Calculated properties

GGA-PBEsol run on A-type La₂O₃, zirconium interstitial migration, path: the lowest for long-range travel within one plane, charge +2 (remark: a rival form or path lies close; the supercell may bias an open shell's anisotropy; not checked against measurements) finished: slope of the migration barrier with tensile biaxial strain in the (001) plane = 288 meV/%, slope of the migration barrier with tensile strain under uniaxial stress along [100] (minimum over orientations) = 13 meV/%, slope of the migration barrier with tensile strain under uniaxial stress along [100] (maximum over orientations) = 87 meV/%
r²SCAN run on cubic CaF₂, vacancy-assisted diffusion of substitutional nickel on calcium sites, path: the lowest for long-range travel, charge -2 (remark: a rival form or path lies close; the supercell may bias an open shell's anisotropy; not checked against measurements) finished: slope of the migration barrier with tensile biaxial strain in the (001) plane (minimum over orientations) = -165 meV/%, slope of the migration barrier with tensile biaxial strain in the (001) plane (maximum over orientations) = 11 meV/%, slope of the migration barrier with tensile strain under uniaxial stress along [110] (minimum over orientations) = -81 meV/%, slope of the migration barrier with tensile strain under uniaxial stress along [110] (maximum over orientations) = 87 meV/%
GGA-PBEsol run on Si2N2O [Cmc21], Zr migration by the interstitial mechanism, path: the lowest for long-range travel along one line, charge +2 (remark: the supercell may bias an open shell's anisotropy; not checked against measurements) finished: slope of the migration barrier with tensile biaxial strain in the (001) plane = -86 meV/%, slope of the migration barrier with tensile strain under uniaxial stress along [100] = -15 meV/%